Calculated properties

crystal	symmetry	case	functional	remark	result
InGa3PSb3	P3m1	-1% [0001] uniaxial strain	GAM	-	lowest optical phonon frequency at Γ (imaginary shown as negative) 33.24 1/cm
La3CoSn	Pm-3m	-	HISS+SOC	-	volume 29.4 Å³/atom
Cs4Au2SbAs	Amm2	-	r²SCAN	-	hole eff. mass (directional harmonic avg.) 1.135 mₑ
AgSc2In	Pmmm	-	MACE-MPA-0 (machine-learned potential)	-	bulk modulus B_0 65 GPa
TaPd2	Immm	-	HSE	-	electronic DOS in a window of about ±0.2 eV centered on the Fermi energy 0.454 states/eV per atom; mean magnitude of the group velocity on the Fermi surface 6.071 10⁵ m/s
Ti4RuPd	P4/mmm	-1% biaxial strain in the (001) plane	HISS	-	strain energy per atom 2.257 meV per atom; mean in-plane normal stress in the tension-positive convention -2.659 GPa
CaAlTaO5	C2/c	-	WC	doubtful: it includes the strain energy of another functional's geometry	ΔH_f -3.08 eV atom⁻¹
Pb3Sn3S2Se4	P-3m1	+0.75% [1-100] uniaxial strain	HISS+SOC	-	volume 26.9 Å³/atom